First-principles data

| Crystal | Case | Theory | Remark | Bader charge on O in the ground state [e] |
|---|---|---|---|---|
| pristine hexagonal La₂O₃(0001) | surface O atom (bonded to 3 La, and to Si of the adsorbate; 0.5 Å above the adsorbate-free surface's top heavy atom) beside reacted SiH2Cl2 (split into ClH2Si (on La and O) and Cl (on La)), adsorbed at an areal density of 0.83/nm² | r²SCAN on r²SCAN+rVV10 geometries | other products may be lower | -1.57 |